Compound; Space group; Case; Method; Remark; Result
theta-Al2O3; C2/m; F on O's site, charge 0, spin 1/2, on the O site with 3 Al at a mean 1.79 Å, about Cs symmetry, nucleus: Al with 1 F at 1.81 Å and 5 O at 1.82 to 2.00 Å, 3.51 Å from the atom with the most spin; r²SCAN on HSE06 geometries; this charge is never the stable one; "quadrupole coupling eQVzz/h of ²⁷Al 4.08 MHz; net spin on the atom (in its Voronoi cell) 0.009 electrons"
wurtzite aluminium nitride; P63mc, #186; point defect P(N), charge +3, spin 1/2, about C1 symmetry, nucleus: Al with 4 N at 1.87 to 1.91 Å, 4.97 Å from the atom with the most spin; HSE; a lower, rearranged state exists; "quadrupole coupling eQVzz/h of ²⁷Al -3.66 MHz; field-gradient asymmetry η 0.82; net spin on the atom (in its Voronoi cell) 0.007 electrons; net s spin on the atom (in its PAW sphere) 0.001 electrons; net p spin on the atom (in its PAW sphere) 0.004 electrons; net d spin on the atom (in its PAW sphere) 0.002 electrons"